DFT-r2SCAN run on rhombohedral Al4B2Hf3 in R32 finished: mass density = 8.092 g/cm³, average nearest-neighbor distance = 2.355 Å, unit-cell edge length a = 6.617 Å, unit-cell parameter c = 10.80 Å, average bond length from B to its 3 closest atoms = 2.137 Å, average bond length from Al to its 3 closest atoms = 2.244 Å
DFT-PBEsol run on orthorhombic MgNOSc in Pmma finished: total (electronic + ionic) dielectric constant = 15.1
DFT-r2SCAN run on rhombohedral MoV4 in R-3m, at 12 GPa (remark: without LO-TO splitting) finished: highest phonon wavenumber at q = 0 (without LO–TO splitting) = 289 cm-1
PET-OMAD-S (machine-learned potential) run on monoclinic CdMgS3Zn in Cm finished: lowest optical phonon frequency at Γ (imaginary shown as negative) = 62.85 cm-1